Calculated properties

Q: What does LAK on r²SCAN geometries give for a Ga atom (with a share of the trapped electrons; neighbours O at 1.85, 1.87 and 1.96 Å; nearest metal Zn at 2.64 Å; 1.7 Å from the defect) at an O vacancy (charge 0; the missing O was bonded to 2 Ga and 1 Zn; nearest metals Zn at 1.6 Å, Ga at 1.7 Å, Ga at 1.7 Å, Ga at 3.2 Å and Ga at 3.7 Å) in a-GaZnO (Ga:Zn = 5:1) (remark: such values missed their lab check; a learned potential made the glass)?
A: The ⁷¹Ga NMR quadrupolar coupling parameter C_Q is 16.7 MHz and the EFG asymmetry parameter η is 0.19.

Task: estimate the LAK on r²SCAN geometries result for a Ga atom (bonded to 4 O; 2.45 Å from the defect) at interstitial H (charge +1; as a hydroxyl; nearest metals Ga at 2.2 Å, Ga at 2.4 Å, Zn at 2.5 Å, Zn at 2.7 Å and Zn at 2.9 Å) in a-GaZnO (Ga:Zn = 1:2) (remark: such values missed their lab check; a learned potential made the glass).
Answer: ⁷¹Ga NMR quadrupolar coupling parameter C_Q 18.3 MHz

Q: What does LAK on r²SCAN geometries give for a Ga atom (bonded to 5 O; 3.05 Å from the defect) at an O vacancy (charge +2; the missing O was bonded to 1 In and 2 Ga; nearest metals Ga at 2.3 Å, Ga at 2.4 Å, In at 2.6 Å, Zn at 2.8 Å and Ga at 3.1 Å) in amorphous In-Ga-Zn-O (In:Ga:Zn = 2:3:1) (remark: such values missed their lab check; a learned potential made the glass; includes a lasting rearrangement of the glass)?
A: The ⁷¹Ga NMR quadrupolar coupling parameter C_Q is 15.1 MHz.

Task: estimate the DFT-r2SCAN result for a Ga atom (bonded to 4 O at 1.85 to 1.91 Å) (the lower in coupling of 2 such) in amorphous In-Ga-Zn-O (In:Ga:Zn = 1:2:1) (defect-free, melt-quenched sample 5) (remark: such values missed their lab check; a learned potential made the glass).
Answer: ⁷¹Ga NMR quadrupolar coupling parameter C_Q 20.3 MHz and EFG asymmetry parameter η 0.50

Q: What does DFT-r2SCAN give for a Ga atom (neighbours O at 1.83, 1.87 and 1.92 Å; H at 1.65 Å; nearest metal Ga at 3.09 Å; 1.62 Å from the defect) at an O vacancy holding one H (charge -1; as H on metal; the missing O was bonded to 2 Ga and 2 Zn; nearest metals Ga at 1.6 Å, Ga at 2.1 Å, Zn at 2.4 Å, Zn at 3.3 Å and Zn at 3.4 Å) in a-GaZnO (Ga:Zn = 2:1) (remark: such values missed their lab check; a learned potential made the glass; metals trap two of the electrons; includes a lasting rearrangement of the glass)?
A: The ⁷¹Ga NMR quadrupolar coupling parameter C_Q is 12.9 MHz and the EFG asymmetry parameter η is 0.82.

Q: What does HSE06 on r²SCAN geometries give for a Ga atom (bonded to 5 O; 2.43 Å from the defect) at interstitial H (charge -1; as a hydroxyl; nearest metals Ga at 2.4 Å, Ga at 2.5 Å, Ga at 2.7 Å, Ga at 2.9 Å and Ga at 3.2 Å) in am-Ga₂O₃ (remark: such values missed their lab check; a learned potential made the glass; metals trap two of the electrons; includes a lasting rearrangement of the glass)?
A: The ⁷¹Ga NMR quadrupolar coupling parameter C_Q is 8.7 MHz.

Task: estimate the DFT-r2SCAN result for a Ga atom (bonded to 4 O; 3.29 Å from the defect) at an O vacancy (charge 0; the missing O was bonded to 2 In and 2 Ga; nearest metals In at 1.8 Å, Ga at 2.1 Å, Ga at 2.1 Å, In at 2.6 Å and Ga at 3.3 Å) in a-InGaO (In:Ga = 1:2) (remark: such values missed their lab check; a learned potential made the glass).
Answer: ⁷¹Ga NMR quadrupolar coupling parameter C_Q 13.2 MHz and EFG asymmetry parameter η 0.62

Task: estimate the DFT-r2SCAN result for a Ga atom (bonded to 4 O at 1.82 to 1.90 Å) in amorphous In-Ga-Zn-O (In:Ga:Zn = 1:3:2) (defect-free, melt-quenched sample 8) (remark: such values missed their lab check; a learned potential made the glass).
Answer: ⁷¹Ga NMR quadrupolar coupling parameter C_Q -17.7 MHz and EFG asymmetry parameter η 0.83